Computed values

Q: What does GGA-PBEsol give for Cd3PSb in Pmm2, No. 25 (under biaxial strain of +1% in the (001) plane, other dimensions fixed)?
A: The density of states within about 0.2 eV of the Fermi level is 0.190 states/eV per atom, the energy relative to the unstrained cell is 1.352 meV/atom and the mean in-plane stress, positive in tension is 1.086 GPa.

Q: What does GGA-PBEsol give for Mn3Ge in Pm-3n, No. 223 (ε_[001] = +1%, uniaxial)?
A: The density of states within about 0.2 eV of the Fermi level is 1.427 states/eV per atom, the spin polarisation near the Fermi level is 40.94 %, the largest spin moment on one atom is 0.833 μB, the energy relative to the unstrained cell is 0.923 meV/atom and the uniaxial stress, positive in tension is 2.478 GPa.
Measurements on unstrained Mn3Ge (hexagonal, P63/mmc) find an ordered moment of 2 μB (for Mn, neutron diffraction).

Task: estimate the GGA-PBE result for Nb2TaP3 in Immm, No. 71.
Answer: density of states within about 0.2 eV of the Fermi level 0.680 states/eV per atom

Task: estimate the AM05 result for W2CaSrSe6 in P4/mmm, No. 123 (remark: doubtful).
Answer: density of states within about 0.2 eV of the Fermi level 0.405 states/eV per atom